Simulation summary

A germanium substitutional on aluminum in monoclinic AlTiNbO6 (Cc, no. 9) (on 1 of 4 sublattice sites) was studied in GGA-PBEsol, where its substitution energy equals 4.13 eV. Within GGA-PBEsol, a (11-20) slab of rhombohedral Y2SiSe (R-3m, no. 166) (film 10.1 angstroms in thickness) is found to have a calculated band gap of 0.00 eV. Within r²SCAN, neutral barium on the strontium site (next to 6 Ba and 6 Sr) in trigonal Ba2Sr7 (P-31m, no. 162) (27 atoms per supercell) is found to have a mean outward shift of the defect site's first shell of neighbours of 0.024 Å and a largest shift of a host atom of 0.033 Å. Within GGA-PBEsol, the neutral lead vacancy in trigonal Ba3ScPb2O9 (P-3m1, no. 164) (30 atoms per supercell) (remark: doubtful: the cell, or its vacuum, may be too small for this result) is found to have a density of states within about 0.4 eV of the Fermi level of 0.562 states/eV per atom. Mn4Co3Ni (P4/mmm) was studied in GGA-PBEsol, where its formation energy equals 0.04 eV per atom. Within GGA-PBEsol, a slab cut parallel to the (110) plane of Sc2HfCu (approximately 9 Å thick, indexed in the ordered unit cell, with Au on the outermost Cu sites) is found to have a mean distance to the nearest neighbour of 2.798 Å, a height between the outermost atoms of 6.700 Å and a distance from a replaced site to the nearest atom of the rest of the film of 2.753 Å. Within HSE, the (001) surface of cotunnite PbCl2 (Pnma) (14.9 Å film) is found to have a mean distance to the nearest neighbour of 2.788 Å, a distance between the film's outermost nuclei of 13.79 Å and a shortest distance between two atoms of 2.630 Å. Cd substituting for Ir in Sr4IrO6 (R-3c) (1 in 4) was studied in HSE, where its calculated widest gap near the Fermi level equals 1.567 eV, its calculated gap between filled and empty levels equals 0.234 eV, its net spin moment of the cell equals 5 μB and its largest spin moment on one atom equals 1.188 μB. A (010) slab of orthorhombic ordered Hg0.5Zn0.5S (Pmc21, no. 26) (film 13.8 angstroms in thickness) was studied in HSE, where its electron affinity equals 4.33 eV. Within TM, Sr2Pd3 (Cmce) is found to have a density of states within about 0.2 eV of the Fermi level of 0.288 states/eV per atom. A (11-20) slab of trigonal Zr2O (P-3m1, no. 164) (film 8.2 angstroms in thickness) was studied in r2SCAN+rVV10, where its surface energy equals 2.14 J/m². The neutral oxygen vacancy (site 5 of 6) in triclinic Sc2ZnVO6 (P1, no. 1) (relative to the pure elements, supercell of 30 atoms) was studied in GGA-PBEsol, where its formation energy equals 5.24 eV. A zirconium substitutional on scandium (site 1 of 2) in orthorhombic Sc3Te4 (Cmmm, no. 65) (on 1 of 12 sublattice sites) was studied in r²SCAN, where its substitution energy equals 1.12 eV. A slab cut parallel to the (110) plane of Zr4NbPd3 (about 7 Å thick, with nickel in place of the outermost palladium) was studied in HSE, where its density of states within about 0.2 eV of the Fermi level equals 0.895 states/eV per atom. Cs2TeCl4I2 (I4/mmm) was studied in optPBE-vdW, where its mean electron effective mass equals 0.50 electron masses. A (11-20) slab of rhombohedral ordered Cd0.2Hg0.4Zn0.4S (R3m, no. 160) (film 4.0 angstroms in thickness) was studied in HSE, where its calculated band gap equals 2.81 eV. Within PET-OMAD-S (machine-learned potential), P substituting for C in Ti2CO (I41/amd) (1 in 8) is found to have a substitution energy of 1.67 eV. Within r²SCAN, a copper substitutional on silver in tetragonal HfPd6Ag (P4/mmm, no. 123) (on 1 of 4 sublattice sites) is found to have a lattice constant a of 3.962 Å, a lattice constant c of 7.913 Å, a mean distance from the doped site to its 12 nearest neighbours of 2.775 Å and a change in volume per atom of -0.986 %. The neutral tantalum vacancy (next to 5 Pd and 9 Ta) in tetragonal Ta3Pd2 (I4/mmm, no. 139) (Pd-rich case, periodic cell with 25 atoms) was studied in PET-OMat-S (machine-learned potential), where its formation energy equals 2.36 eV. Within optPBE-vdW, a (110) slab of monoclinic Co2Pt2Ni7 (C2/m, no. 12) (film 9.7 angstroms in thickness) (remark: doubtful: it includes the strain energy of another functional's geometry) is found to have a surface energy of 2.40 J/m². Within SOGGA11, a neutral Ti vacancy (next to 12 Co, 3 Nb and 1 Ti) in Ti3NbCo8 (Cm) (36-atom cell) is found to have a density of states within about 0.4 eV of the Fermi level of 1.437 states/eV per atom. Within GGA-PBEsol, a (010) slab of monoclinic Pb4O2SBr2 (C2/m, no. 12) (film 8.1 angstroms in thickness) is found to have a surface energy of 0.37 J/m². hexagonal Ti4GaGeN2 (P-6m2, no. 187) was studied in GGA-PBEsol, where its density of states within about 0.4 eV of the Fermi level equals 0.479 states/eV per atom. monoclinic SnGeC3Si7 (Cm, no. 8) was studied in PET-OMat-S (machine-learned potential), where its formation energy equals 0.29 eV per atom. tetragonal Al2SiSe (I-42d, no. 122) was studied in MS-PBEl, where its mean electron effective mass equals 0.37 electron masses. Within r²SCAN, a (100) slab of orthorhombic Sr2CeO4 (Pbam, no. 55) (film 12.1 angstroms in thickness) is found to have a surface energy of 1.19 J/m². Within r2SCAN+SOC, the (100) surface of TiRhSi (Pnma) (6.2 Å film) (remark: doubtful: it includes the strain energy of another functional's geometry) is found to have a surface energy of 2.44 J/m². orthorhombic Mg3Ir2Cu (Cmmm, no. 65) was studied in PET-MAD-S 1.6 (machine-learned potential), where its formation energy equals -0.31 eV per atom. Within LDA, a (110) slab of monoclinic K2SnBr4 (C2/m, no. 12) (film 8.1 angstroms in thickness) is found to have an ionization potential of 6.22 eV. Within SevenNet-0 (machine-learned potential), a (110) slab of post-perovskite MgGeO3 (film 8.1 angstroms in thickness) is found to have a surface energy of 1.28 J/m². Within r²SCAN, tetragonal Fe2PdPt5 (I4/mmm, no. 139) (remark: not the ground state) is found to have a net magnetic moment of 1.18 μB per atom. Within r²SCAN, a (110) slab of tetragonal Mg3La4Y (P4/mmm, no. 123) (film 8.2 angstroms in thickness) is found to have a work function of 3.08 eV.